DFT results

PtAu5 [Cmmm, #65] ((100) in-plane biaxial strain of -3.6%, no out-of-plane cell relaxation) was studied in DFT (LDA), where its DOS within ~0.2 eV of EF equals 0.297 states/eV per atom.
LiSn [P2/m, #10] was studied in DFT (r2SCAN), where its DOS within ~0.4 eV of EF equals 0.269 states/eV per atom.